DFT results

borosilicate glass with an atomic ratio B:Si = 4:15 (modeled as Si30B8O72), reaction Si-O + HF → Si-F + H-O of one molecule with one Si-O bond, breaking one 1.63 Å bond, chosen for its low saddle-point energy, between an attacked Si with 4 O ligands and a leaving O linking 2 Si at an angle of 133°; PBE0-D3(BJ) on r2SCAN+rVV10 geometries (remark: the glass is a bond-switching model); theoretical E_g (Γ point, unreacted cell without the molecule) 8.28 eV; theoretical supercell band gap at Γ with the unreacted molecule nearby 8.30 eV; theoretical E_LUMO − E_HOMO at Γ for the TS cell 8.25 eV; theoretical E_g (supercell, Γ, product state) 8.17 eV
α-quartz SiO2, N-Na pair (N_O–Na_i), charge +1, C1 symmetry, local vibrational mode: the highest of 2, an asymmetric Si-N-Si stretch, in a phonon gap; RPBE at r2SCAN's lattice (remark: its lab check passed, but had no case like this); harmonic vibrational frequency 988 1/cm
hydroxylated α-Al2O3(0001), with 15.3 bridging OH per nm², surface O atom (bonded to H and 2 Al, and to Zr of the adsorbate; donating 2 H bonds to O; 0.1 Å above the adsorbate-free surface's top heavy atom; one of 2 alike) beside the adsorbed product of the step O-H* + ZrCp(NMe2)3 → O-Zr(C5H5)(NMe2)2* + HNMe2, coverage 0.73 per nm²; r2SCAN ΔSCF on r2SCAN+rVV10 geometries (remark: its lab check passed, but had no case like this; the product may have lower forms); O 1s core-electron binding energy (CEBE) from the adsorbate-free substrate's vacuum level on a scale anchored to one measured line 535.69 eV; E_B(O 1s) − E_B(substrate O 1s) 1.45 eV; O 1s core-level shift excluding final-state screening, relative to the same line of the substrate 1.13 eV; O 1s XPS shift due to final-state effects, measured from the substrate's own peak 0.32 eV
Si0.5Ge0.5(100)-(2×1), with one H on each dimer atom, reaction AsH3 → AsH2* + H* (opening one of the surface's Si-Ge bonds), 1.22 nm² cell, gas at 10 Pa; transition-state theory on optB88-vdW//r2SCAN+rVV10 (remark: r2SCAN+rVV10 missed its lab check on sticking probabilities; one random arrangement of the alloy); log10 k_fwd (k_fwd in s⁻¹, adsorbed reactant) at 250 °C -5.0
SnCl4/(2×2)-O/Ir(111) with a quarter monolayer of fcc-site O, adsorbed as the whole molecule, 0.98 per square nanometre; rev-vdW-DF2 (remark: at best metastable, as a reacted form is lower in r2SCAN+rVV10); d_min(Sn_ads-Ir_surf) 2.64 Å
CH2OH* dissociation to CHOH* + H* on the CoSi2(110) surface exposing both Co and Si; harmonic transition-state theory on optB88-vdW//rev-vdW-DF2 (remark: the same calculation in rev-vdW-DF2 missed its lab check on barriers); log10 k_fwd (s⁻¹) at 200 °C 5.6; log10 k_fwd (s⁻¹) at 300 °C 7.0; log10 k_fwd (s⁻¹) at 400 °C 8.0; log10(k_rev/s⁻¹) at 300 °C, per site at unit coverages 8.6
Ge–H bond cleavage in GeF3-H by F⁻ in aqueous solution, plus 3 explicit H2O, etchant conc. 1 M, proceeding associatively; PBE0-D3(BJ)/SMD//B3LYP-D4 (remark: this method missed its lab check; no saddle was found, so a constrained structure stands in for it); Gibbs free energy of the first transition state (Ge-O bond formation and H transfer) relative to the separated reactants at 25 °C 52.4 kJ mol⁻¹
clean TiN(100) slab, C atom (in C5H9O2; bonded to 3 H and C; one of 3 alike) of reacted tBuCOOH (split into C5H9O2 (on Ti) and H (on Ti)), adsorption density 0.86 nm⁻²; RPBE ΔSCF on r2SCAN+rVV10 geometries (remark: its lab check passed, but had no case like this; other products may be lower; the hole is probably overscreened in this small cell; a charge-transfer final state, so the main line may lie higher); binding energy of the C 1s photoemission line (zero at the Fermi level, calibrated using one measured line) 285.72 eV
hydrogen-passivated Si(100)-2×1 surface with a single H on every dimer atom, F atom (in C5H3F6O2; bonded to C; one of 6 alike) of reacted hexafluoroacetylacetone (enol) (turned into C5H3F6O2 (with H from the slab, on Si)), adsorption density 0.85 nm⁻²; HSE06 ΔSCF on r2SCAN+rVV10 geometries (remark: its lab check passed, but had no case like this; other products may be lower); F 1s core-electron binding energy (CEBE) from the adsorbate-free substrate's vacuum level on a scale anchored to one measured line 692.79 eV
Te(tBu)2 adsorbed on bare Cu(111), coverage 0.67 per nm², intact; vdW-DF2 (remark: the same calculation in r2SCAN+rVV10 missed its lab check); E_ads (negative for stable adsorption) -0.90 eV
TaC (Fm-3m), Mo substitutional on Ta (MoTa); PBEsol on r2SCAN geometries (remark: not checked against measurements); solution energy of Mo relative to bulk Mo and bulk Ta 1.52 eV
vacancy-compensated Mg-doped Pca2₁ Hf0.5Zr0.5O2, Mg on 3.12% of cation sites and vacancies on 1.56% of O sites, (111) thin film, in-plane biaxial strain +3%, one Zr16Hf15MgO63 quasirandom supercell, homogeneous ferroelectric switching along the Pbcm path in which O²⁻ penetrates the cation planes; HSE06 on r2SCAN+rVV10 geometries; theoretical bandgap energy (at the transition state) 5.04 eV
Y3Ni6Ga2 (Im-3m), r2SCAN structure; r2SCAN + Boltzmann transport with a constant mean free path (remark: not checked against measurements); orbital contribution to the transverse MR ratio (3-axis avg., B·λ = 100 T·nm) 4.7 %; orbital contribution to the transverse MR ratio (3-axis avg., B·λ = 1000 T·nm) 96 %; longitudinal orbital magnetoresistance Δρ/ρ at Bℓ = 100 T nm, averaged over three axes 2.5 %; longitudinal orbital magnetoresistance Δρ/ρ at Bℓ = 1000 T nm, averaged over three axes 31 %
monoclinic HfO2, interstitial Fe atom (Fe_i), charge -1, spin 1/2, about C1 symmetry, nucleus: Hf with 7 O at 2.10 to 2.26 Å and 1 Fe at 2.70 Å, 2.7 Å from the atom with the most spin; HSE (remark: hardly checked against measurements for such a metal; the orbital term is left out, and may be large; the isotropic part lacks core polarization); hafnium-177 hyperfine interaction tensor eigenvalue closest to zero -1.40 MHz; intermediate-magnitude principal value of the ¹⁷⁷Hf hyperfine tensor -1.89 MHz; ¹⁷⁷Hf HFC principal value A_ii (greatest in magnitude) -13.2 MHz
glassy InGaZnO4, Zn atom (bonded to 4 O; 3.58 Å from the defect) at interstitial H (charge +1; as a hydroxyl; nearest metals Zn at 2.3 Å, Ga at 2.4 Å, Zn at 2.8 Å, In at 3.0 Å and Ga at 3.1 Å); HSE06 on r2SCAN geometries (remark: such values missed their lab check; a learned potential made the glass; the structure isn't a minimum in HSE06; includes a lasting rearrangement of the glass); ⁶⁷Zn quadrupole coupling constant (C_Q) 24.6 MHz
In-Ga-Zn oxide (amorphous, 3:2:1 metal atomic ratio), In atom (neighbours O at 2.04, 2.07, 2.14 and 2.14 Å; H at 2.43 Å; nearest metal Ga at 3.25 Å; 2.43 Å from the defect) at interstitial H (charge 0; as H on metal; nearest metals Ga at 1.9 Å, In at 2.4 Å, In at 2.5 Å, In at 2.6 Å and Ga at 2.9 Å); HSE06 on r2SCAN geometries (remark: a learned potential made the glass; this method's Ga and In couplings were 30 to 70% too small in two measured radicals; the isotropic part lacks core polarization; this form is never the stable one in HSE06); A_iso(¹¹⁵In) -129 MHz; smallest-magnitude principal value of the ¹¹⁵In hyperfine tensor -128 MHz; ¹¹⁵In HFCC (intermediate-magnitude principal component) -130 MHz; ¹¹⁵In A-tensor principal value (largest by absolute value) -131 MHz
RuAl (Pm-3m), hop of a host Al atom into an adjacent Al vacancy, migration path of 2.98 Å, initial-to-final site vector (1, 0, 0) in crystal coordinates; r2SCAN + a wind-force scattering model (remark: this method missed its lab check; not relaxed in its magnetic state; its sign is often wrong in transition metals); electromigration wind-force coefficient K, Z*_wind × ρ, with j parallel to the jump vector (negative = force in the direction of electron flow) 141 uOhm cm
TiO2 (anatase, 12 f.u.) with 4 of the Ti sites occupied by Al and 2 of the O sites vacant, most stable configuration found, cell and ions fully relaxed, C2/c symmetry, ideal anatase axes (a ≤ b); DFT-LDA (remark: the same calculation in PBEsol on the r2SCAN+rVV10 structure missed its lab check); high-frequency dielectric constant along a 4.80; electronic dielectric constant ε_∞ along b 4.69; optical dielectric constant along the c axis 5.00
Cl loss step SiCl2N(C(CH3)(NCH3))(CH3)* → SiClN(C(CH3)(NCH3))(CH3)* + Cl* on the Si-terminated RhSi(011) slab (MnP prototype, cell axes b < a < c); r2SCAN+rVV10//rev-vdW-DF2 (remark: not checked against measurements); reaction energy with each species adsorbed separately -0.56 eV
third transition state in the aqueous oxidation of the Ge-Te bond of GeH2(OH)-TeGeH3 (a cluster model of GeTe) by H2O2, 3 further explicit waters, etchant at 1 mol/L, multistep oxidation; at this point: Te-O forms and 2 H transfers; ωB97M-V/SMD//B3LYP-D4; WBI of the Ge–Te bond to the leaving group 0.83; net atomic charge of the germanium centre from intrinsic atomic orbitals 0.81 e; IAO atomic charge on the departing Te atom 0.88 e
a shorted capacitor of polar (Pca21) Hf0.5Zr0.5O2 (001) between W(110) electrodes, 8 cation planes thick, ordered alloy, at +2% biaxial strain, bcc W strained to fit the film, abrupt single-domain model, polarization counted from cubic fluorite, planes counted from the interface that the polarization points away from; r2SCAN+rVV10 (remark: not checked against measurements); layer-projected DOS at the Fermi energy, cation layer 7 0.011 per eV per cation; layer-projected DOS at the Fermi energy, cation layer 8 0.25 per eV per cation
gaseous IBr, name: iodine monobromide; binary-encounter-Bethe (BEB) theory on Hartree-Fock orbitals with an ωB97M-V threshold (remark: not checked against measurements); total electron-impact ionization cross section Q_ion(10 eV) 0.112 Å²; total electron-impact ionization cross section Q_ion(12 eV) 0.936 Å²; total electron-impact ionization cross section Q_ion(15 eV) 2.53 Å²; total electron-impact ionization cross section Q_ion(20 eV) 5.02 Å²; total electron-impact ionization cross section Q_ion(30 eV) 7.70 Å²; total electron-impact ionization cross section Q_ion(50 eV) 9.30 Å²
threefold-coordinated Si atom bonded to two Si and one O, close to the interface of HfO2/SiO2 on Si(001), 0.6 Å into the Si from interface 1, the upper (001) face of Si against SiO2, total charge +1, reaction: Si-H + H in a bond of the channel → bare Si + H2; r²SCAN (remark: one path at one site in one model; the reactants have a lower arrangement; the same calculation in HSE06 missed its lab check); forward activation energy 0.89 eV; reaction energy 0.18 eV
AlF on Mo(110), A = 1.12 nm²; rev-vdW-DF2; Φ at 0.9 adsorbates per nm² 5.38 eV; Bader net charge per adsorbed species (mean) at 0.9/nm² 0.32 e; Φ at 7.1 adsorbates per nm² 4.80 eV; Bader net charge per adsorbed species (mean) at 7.1/nm² 0.42 e; Φ at 10.7 adsorbates per nm² 4.91 eV; Bader net charge per adsorbed species (mean) at 10.7/nm² 0.39 e